Simulation summary

Crystal, Space group, System, Functional, Result
Zn5Al7, Pmm2, (021) surface, r2SCAN, surface energy 0.86 J/m²
SrCu2Ge2 (103) surface, "I4/mmm, #139", -, r2SCAN, adsorption energy of H2O by r2SCAN -0.63 eV; adsorption energy of NH3 by r2SCAN -0.69 eV; adsorption energy of H2O less that of NH3 by r2SCAN 0.058 eV